Simulation summary

Within r²SCAN+rVV10, a ferroelectric Pca2_1 Hf0.5Zr0.5O2(001) film sandwiched between W(110) electrodes under short-circuit conditions (8 cation planes thick, ordered alloy, bcc W strained to fit the film, abrupt single-domain model, polarization counted from cubic fluorite, with 1/2 F added for each outermost cation at its top interface, polarized toward the top interface, at the interface that the polarization points away from) (remark: not checked against measurements) is found to have a number of contacts from film Hf to electrode W, normalized by interface area of 15.1 per nm², a d_min(Hf_film–W_electrode) of 2.95 angstrom and an avg. contact length, film Hf to electrode W of 3.52 angstrom.